{"compound": "Pd₂NiAu", "space_group": "R-3m, #166", "system": "(11-20) facet, 9.6 Å film", "method": "r2SCAN", "surface energy σ [J m⁻²]": 1.62}